Calculated properties

gas-phase reaction BiH2(SiMe3) → BiH2 + SiMe3 / a collision-limit estimate on ωB97M-V//PBE0-D3(BJ) (remark: not checked against measurements) / log10(k∞,max/s⁻¹) at 200 °C: -7.7 / log10(k∞,max/s⁻¹) at 300 °C: -3.2 / log10(k∞,max/s⁻¹) at 400 °C: -0.2
gas-phase reaction BH2Br → BH2 + Br / a collision-limit estimate on CCSD(T)//PBE0-D3(BJ) (remark: not checked against measurements) / log10(k∞,max/s⁻¹) at 200 °C: -32.4 / log10(k∞,max/s⁻¹) at 300 °C: -23.8 / log10(k∞,max/s⁻¹) at 400 °C: -17.8
gas-phase reaction TiCp2Br2 → TiCp2Br + Br / a collision-limit estimate on r2SCAN-D4//PBE0-D3(BJ) (remark: not checked against measurements) / log10(k∞,max/s⁻¹) at 200 °C: -11.2 / log10(k∞,max/s⁻¹) at 300 °C: -6.2 / log10(k∞,max/s⁻¹) at 400 °C: -2.7
the gas-phase reaction Ti(MeCp)(NH2)3 → Ti(MeCp)(NH2)2 + NH2 / a collision-limit estimate on PBE0-D3(BJ) (remark: not checked against measurements) / log10(k∞,max/s⁻¹) at 200 °C: -14.7 / log10(k∞,max/s⁻¹) at 300 °C: -9.0 / log10(k∞,max/s⁻¹) at 400 °C: -4.9
gas-phase reaction ZnMe(OH) → ZnMe + OH / a collision-limit estimate on CCSD(T)//PBE0-D3(BJ) (remark: not checked against measurements) / log10(k∞,max/s⁻¹) at 200 °C: -31.5 / log10(k∞,max/s⁻¹) at 300 °C: -23.1 / log10(k∞,max/s⁻¹) at 400 °C: -17.1
gas-phase reaction VO(OMe)3 → VO(OMe)2 + OMe / a collision-limit estimate on r2SCAN-D4//PBE0-D3(BJ) (remark: not checked against measurements) / log10(k∞,max/s⁻¹) at 200 °C: -21.2 / log10(k∞,max/s⁻¹) at 300 °C: -14.1 / log10(k∞,max/s⁻¹) at 400 °C: -9.1
the gas-phase reaction YCp3(SMe2) → YCp3 + Me2S / a collision-limit estimate on PBE0-D3(BJ) (remark: not checked against measurements) / log10(k∞,max/s⁻¹) at 200 °C: 11.1 / log10(k∞,max/s⁻¹) at 300 °C: 12.3 / log10(k∞,max/s⁻¹) at 400 °C: 13.1
gas-phase reaction Zr(SiH3)(OMe)3 → Zr(SiH3)(OMe)2 + OMe / a collision-limit estimate on r2SCAN-D4//PBE0-D3(BJ) (remark: not checked against measurements) / log10(k∞,max/s⁻¹) at 200 °C: -33.5 / log10(k∞,max/s⁻¹) at 300 °C: -24.3 / log10(k∞,max/s⁻¹) at 400 °C: -17.8
gas-phase reaction B(iPr)Cl2 → BCl2 + iPr / a collision-limit estimate on CCSD(T)//PBE0-D3(BJ) (remark: not checked against measurements) / log10(k∞,max/s⁻¹) at 200 °C: -26.2 / log10(k∞,max/s⁻¹) at 300 °C: -18.2 / log10(k∞,max/s⁻¹) at 400 °C: -12.6
gas-phase reaction Ta(NtBu)(OH)3 → Ta(NtBu)(OH)2 + OH / a collision-limit estimate on CCSD(T)//PBE0-D3(BJ) (remark: not checked against measurements) / log10(k∞,max/s⁻¹) at 200 °C: -37.8 / log10(k∞,max/s⁻¹) at 300 °C: -27.8 / log10(k∞,max/s⁻¹) at 400 °C: -20.8
gas-phase reaction Si(GeH3)(OMe)3 → Si(OMe)3 + GeH3 / a collision-limit estimate on ωB97M-V//PBE0-D3(BJ) (remark: not checked against measurements) / log10(k∞,max/s⁻¹) at 200 °C: -17.5 / log10(k∞,max/s⁻¹) at 300 °C: -11.3 / log10(k∞,max/s⁻¹) at 400 °C: -6.9
gas-phase reaction Ti(SiH3)4 → Ti(SiH3)3 + SiH3 / a collision-limit estimate on ωB97M-V//PBE0-D3(BJ) (remark: not checked against measurements; a species has a lower, rearranged form) / log10(k∞,max/s⁻¹) at 200 °C: 1.7 / log10(k∞,max/s⁻¹) at 300 °C: 4.6 / log10(k∞,max/s⁻¹) at 400 °C: 6.6
gas-phase reaction Ti(OMe)4(py) → Ti(OMe)4 + pyridine, py: pyridine / a collision-limit estimate on CCSD(T)//PBE0-D3(BJ) (remark: not checked against measurements) / log10(k∞,max/s⁻¹) at 200 °C: 12.2
gas-phase reaction [AlHCl2]2 → 2 AlHCl2 / a collision-limit estimate on r2SCAN-D4//PBE0-D3(BJ) (remark: not checked against measurements) / log10(k∞,max/s⁻¹) at 200 °C: 4.6 / log10(k∞,max/s⁻¹) at 300 °C: 7.0 / log10(k∞,max/s⁻¹) at 400 °C: 8.7
gas-phase reaction TiCl3(OSiMe3) → TiCl3 + OSiMe3 / a collision-limit estimate on CCSD(T)//PBE0-D3(BJ) (remark: not checked against measurements) / log10(k∞,max/s⁻¹) at 200 °C: -34.9 / log10(k∞,max/s⁻¹) at 300 °C: -25.6 / log10(k∞,max/s⁻¹) at 400 °C: -19.0
gas-phase reaction Mn(thd)2 → Mn(thd) + thd, thd: 2,2,6,6-tetramethyl-3,5-heptanedionato / a collision-limit estimate on r2SCAN-D4//PBE0-D3(BJ) (remark: not checked against measurements) / log10(k∞,max/s⁻¹) at 200 °C: -26.5 / log10(k∞,max/s⁻¹) at 300 °C: -18.1 / log10(k∞,max/s⁻¹) at 400 °C: -12.1
gas-phase reaction GeCl2(NMe2)2 → GeCl(NMe2)2 + Cl / a collision-limit estimate on ωB97M(2)//PBE0-D3(BJ) (remark: not checked against measurements) / log10(k∞,max/s⁻¹) at 200 °C: -26.6 / log10(k∞,max/s⁻¹) at 300 °C: -18.9 / log10(k∞,max/s⁻¹) at 400 °C: -13.4
the gas-phase reaction SeMe(NHtBu) → SeMe + NHtBu / a collision-limit estimate on CCSD(T)//PBE0-D3(BJ) (remark: not checked against measurements) / log10(k∞,max/s⁻¹) at 200 °C: -6.2 / log10(k∞,max/s⁻¹) at 300 °C: -1.8 / log10(k∞,max/s⁻¹) at 400 °C: 1.3
gas-phase reaction Al(iBu)3 → Al(iBu)2 + iBu / a collision-limit estimate on CCSD(T)//PBE0-D3(BJ) (remark: not checked against measurements) / log10(k∞,max/s⁻¹) at 200 °C: -15.2 / log10(k∞,max/s⁻¹) at 300 °C: -8.7 / log10(k∞,max/s⁻¹) at 400 °C: -4.2
gas-phase reaction YCp3(NH2Me) → YCp3 + MeNH2 / a collision-limit estimate on CCSD(T)//PBE0-D3(BJ) (remark: not checked against measurements) / log10(k∞,max/s⁻¹) at 200 °C: 8.4 / log10(k∞,max/s⁻¹) at 300 °C: 10.0 / log10(k∞,max/s⁻¹) at 400 °C: 11.1
the gas-phase reaction ZnMe2(PMe3) → ZnMe2 + PMe3 / a collision-limit estimate on r2SCAN-D4//PBE0-D3(BJ) (remark: not checked against measurements; at the collision or kT/h limit) / log10(k∞,max/s⁻¹) at 200 °C: 13.0
gas-phase reaction GaI2 → GaI + I / a collision-limit estimate on PBE0-D3(BJ) (remark: not checked against measurements) / log10(k∞,max/s⁻¹) at 200 °C: 2.7 / log10(k∞,max/s⁻¹) at 300 °C: 4.8 / log10(k∞,max/s⁻¹) at 400 °C: 6.3
gas-phase reaction SiEtF3 → SiF3 + Et / a collision-limit estimate on CCSD(T)//PBE0-D3(BJ) (remark: not checked against measurements) / log10(k∞,max/s⁻¹) at 200 °C: -25.5 / log10(k∞,max/s⁻¹) at 300 °C: -17.6 / log10(k∞,max/s⁻¹) at 400 °C: -12.1
gas-phase reaction SbCl2(hmds) → SbCl2 + hmds, hmds: bis(trimethylsilyl)amido / a collision-limit estimate on CCSD(T)//PBE0-D3(BJ) (remark: not checked against measurements) / log10(k∞,max/s⁻¹) at 200 °C: -13.6 / log10(k∞,max/s⁻¹) at 300 °C: -7.6 / log10(k∞,max/s⁻¹) at 400 °C: -3.4
gas-phase reaction SiF4 → SiF3 + F / a collision-limit estimate on CCSD(T)//PBE0-D3(BJ) (remark: not checked against measurements) / log10(k∞,max/s⁻¹) at 200 °C: -57.6 / log10(k∞,max/s⁻¹) at 300 °C: -44.3 / log10(k∞,max/s⁻¹) at 400 °C: -35.1
the gas-phase reaction Ti(OH)4 → Ti(OH)3 + OH / a collision-limit estimate on ωB97M(2)//PBE0-D3(BJ) (remark: not checked against measurements) / log10(k∞,max/s⁻¹) at 200 °C: -30.1 / log10(k∞,max/s⁻¹) at 300 °C: -21.8 / log10(k∞,max/s⁻¹) at 400 °C: -15.9
the gas-phase reaction In(NMe2)3 → In(NMe2)2 + NMe2 / a collision-limit estimate on PBE0-D3(BJ) (remark: not checked against measurements) / log10(k∞,max/s⁻¹) at 200 °C: -2.8 / log10(k∞,max/s⁻¹) at 300 °C: 1.2 / log10(k∞,max/s⁻¹) at 400 °C: 4.0
the gas-phase reaction Cu(hfac)2(NCMe) → Cu(hfac)2 + MeCN, NCMe: acetonitrile, hfac: hexafluoroacetylacetonato / a collision-limit estimate on PBE0-D3(BJ) (remark: not checked against measurements; at the collision or kT/h limit) / log10(k∞,max/s⁻¹) at 300 °C: 13.1
the gas-phase reaction AsH2(NCO) → AsH2 + NCO / a collision-limit estimate on r2SCAN-D4//PBE0-D3(BJ) (remark: not checked against measurements) / log10(k∞,max/s⁻¹) at 200 °C: -15.1 / log10(k∞,max/s⁻¹) at 300 °C: -9.3 / log10(k∞,max/s⁻¹) at 400 °C: -5.3
gas-phase reaction SnMe3F → SnMe2F + Me / a collision-limit estimate on PBE0-D3(BJ) (remark: not checked against measurements) / log10(k∞,max/s⁻¹) at 200 °C: -12.6 / log10(k∞,max/s⁻¹) at 300 °C: -7.2 / log10(k∞,max/s⁻¹) at 400 °C: -3.3
gas-phase reaction Sc(allyl)3 → Sc(allyl)2 + allyl / a collision-limit estimate on ωB97M-V//PBE0-D3(BJ) (remark: not checked against measurements) / log10(k∞,max/s⁻¹) at 200 °C: -12.8 / log10(k∞,max/s⁻¹) at 300 °C: -7.3 / log10(k∞,max/s⁻¹) at 400 °C: -3.3
gas-phase reaction In(SiCl3)Cl2 → InCl2 + SiCl3 / a collision-limit estimate on r2SCAN-D4//PBE0-D3(BJ) (remark: not checked against measurements) / log10(k∞,max/s⁻¹) at 200 °C: -5.6 / log10(k∞,max/s⁻¹) at 300 °C: -1.3 / log10(k∞,max/s⁻¹) at 400 °C: 1.7